DFT results

Formula  Theory  Remark  Result
a-Sb11Se77Si12  a learned potential  -  density 4.096 g/cm³; number density 31.80 atoms/nm³
a-SiO2-B2O3-P2O5-GeO2 (12.7 mol% B2O3, 8.4 mol% GeO2 and 7.8 mol% P2O5, balance SiO2)  r²SCAN+rVV10  a learned potential made the glass  density 2.332 g/cm³; Young's modulus 51.3 GPa; mean coordination of the cations 3.82; mean bond length 1.576 Å; formation energy -2.70 eV/atom
amorphous Si85Ti9Al6 oxide  a learned potential  -  density 2.238 g/cm³; number density 65.27 atoms/nm³; mean coordination of the cations 4.024
amorphous Sn41Zn39Ga20 oxide  r²SCAN+rVV10  a learned potential made the glass  density 6.049 g/cm³; Young's modulus 116 GPa; mean coordination of the cations 5.01; mean bond length 2.008 Å; formation energy -1.75 eV/atom
amorphous As16Si8Te59.3Se16.7  a learned potential  -  density 5.012 g/cm³; number density 29.28 atoms/nm³; mean coordination 2.476
a-As18S13.1Se68.9  a learned potential  -  density 3.869 g/cm³; number density 32.32 atoms/nm³; mean coordination 2.18
a-Ge32Sb15Se28Te25  r²SCAN+rVV10  a learned potential made the glass  density 5.303 g/cm³; Young's modulus 26.5 GPa; mean coordination 2.82; mean bond length 2.638 Å; formation energy -0.0548 eV/atom
amorphous Si50Zr50 oxynitride with 25% N  r²SCAN+rVV10  a learned potential made the glass  density 4.115 g/cm³; Young's modulus 115 GPa; mean coordination of the cations 5.02; mean bond length 1.954 Å; formation energy -2.75 eV/atom
amorphous Co17Ti59Zr24 alloy  DFT (r2SCAN)  a learned potential made the glass  density 5.739 g/cm³; mean coordination 12.4; mean bond length 2.909 Å; formation energy 0.00879 eV/atom
amorphous Al81Zr19 oxide  r²SCAN+rVV10  a learned potential made the glass  density 3.791 g/cm³; Young's modulus 163 GPa; mean coordination of the cations 5.00; mean bond length 1.897 Å; formation energy -3.31 eV/atom
amorphous Si72Ta28 oxide  a learned potential  -  density 3.525 g/cm³; number density 63.37 atoms/nm³; mean coordination of the cations 4.316
a-Nb2O5-SiO2 (33.3 mol% Nb2O5, balance SiO2)  r²SCAN+rVV10  a learned potential made the glass  density 3.150 g/cm³; Young's modulus 59.8 GPa; mean coordination of the cations 4.62; mean bond length 1.800 Å; formation energy -2.88 eV/atom
a-Sb19Se81  a learned potential  -  density 4.725 g/cm³; number density 32.67 atoms/nm³
amorphous Fe38B22Co21Zr19  DFT (r2SCAN)  a learned potential made the glass  density 7.264 g/cm³; mean coordination 11.8; mean bond length 2.572 Å; formation energy -0.0966 eV/atom
a-HfO2-La2O3 (31.6 mol% La2O3, balance HfO2)  r²SCAN+rVV10  a learned potential made the glass  density 7.703 g/cm³; Young's modulus 98.7 GPa; mean coordination of the cations 6.53; mean bond length 2.307 Å; formation energy -3.76 eV/atom
a-Ge44S32Te24  r²SCAN+rVV10  a learned potential made the glass  density 4.397 g/cm³; Young's modulus 26.7 GPa; mean coordination 2.85; mean bond length 2.472 Å; formation energy -0.0958 eV/atom